| compound | space group | system | method | result |
|---|---|---|---|---|
| MgCd$_2$ZnSe$_4$ | #82 | -2.4% equibiaxial strain in (001) | WC | CBM effective mass 0.10 mₑ |
| As$_2$SeS$_2$ | - | sheet | HSE06 | calculated lowest direct bandgap 3.166 eV |